DFT results

When a neutral Ni vacancy (next to 6 S) in a sheet of Ni2 S3 Se1 (relative to the pure elements, supercell of 36 atoms) is calculated with DFT-HSE06, the formation energy is 3.0 eV.
We ran SevenNet-l3i5 (machine-learned potential) on Ga2 Nb3 W3 [R32] and found that its shear sound speed (polycrystalline) is 2.332 km/s and its elastic Debye temperature θ$_D$ is 306.2 K.
We ran DFT-PBEsol on Al1 Ga1 N12 Sc8 Y2 [Cm] (remark: doubtful: it relaxed to a cell whose proportions differ from the given one's by over 8%) and found that its Hill-averaged shear modulus G$_H$ is 135.2 GPa, its Young's modulus (Voigt–Reuss–Hill average) is 332.8 GPa, its excess enthalpy over a mechanical mixture of P3m1 YSc$_4$GaN$_6$ and P3m1 YSc$_4$AlN$_6$ is 0.180 meV/atom, its Poisson's ratio from the Hill-averaged bulk and shear moduli is 0.231, its aggregate compressional wave velocity V$_P$ is 8.858 km/s and its shear sound speed (polycrystalline) is 5.239 km/s.
We ran DFT-r2SCAN on neutral Al on the Ga site (site 1 of 3) in Al3 Ga4 Sr2 Zn1 [P-4m2] (30-atom supercell) and found that its average DOS within approximately ±0.4 eV of the Fermi level is 0.233 states/eV per atom.